CaAu2Al (space group P63/mmc, No. 194); DFT-HSE06; mean density of states in a window of roughly ±0.2 eV centred on E_F: 0.274 states/eV per atom
Y4PdAu2Zn (space group R-3m), +1% uniaxial strain along [11-20]; DFT-PBEsol; mean density of states in a window of roughly ±0.2 eV centred on E_F: 0.607 states/eV per atom; strain energy: 0.600 meV atom⁻¹; axial stress under uniaxial loading (tensile positive): 0.887 GPa